| Compound | Case | Method | min. d(O–Ir), adsorbate O to surface Ir [Å] |
|---|---|---|---|
| SiMe3(OH) adsorbed on bare Ir(111) | coverage 0.98 per nm², intact | vdW-DF2 | 2.41 |